single Hf atom on free-standing monolayer 1H-MoS2 with a single Mo vacancy, where it lands by r2SCAN+rVV10 -> net atomic charge of Hf from Bader analysis 1.99 e, Hirshfeld spin population of Hf, N↑ − N↓ 0.00 μ_B, total magnetization 0 μ_B, nearest-neighbor Hf–S distance 2.49 Å, nearest-neighbor Hf–Mo distance 3.22 Å